Computed values

O5SSi (P2_12_12_1, no. 19); DFT-HSE06; theoretical band gap 6.40 eV
HgOS (P1); r²SCAN+rVV10; theoretical band gap 1.99 eV
RbTcO4 (Pbcn), (101) surface; r²SCAN+rVV10; surface energy 0.23 J/m2
RuSiTa (Pnma, no. 62), (111) slab; DFT-r2SCAN; surface energy 2.60 J/m2